DFT-r2SCAN predicts that ZnCo₂Te₄ (Fd3̄m) has a calculated band gap of 0.00 eV.